Calculated properties

Compound; System; Method; Remark; Share of the assigned vibration in the band [%]
amorphous SiO2 surface with 4.1 OH groups per nm²; "band of the antisymmetric deformation of CH3 bonded to C (mixed with the scissor of CH2 bonded to two C; 2 modes per cell) at the reacting site after the step O-H* + O-Si(nPr)Cl2* → (O)2Si(nPr)Cl* + HCl (earlier: Si(nPr)Cl3 binds at O-H and loses Cl as HCl), 1.5 nm² per periodic cell"; r²SCAN+rVV10; "one small patch, and a learned potential made the glass; the product may have lower forms"; 79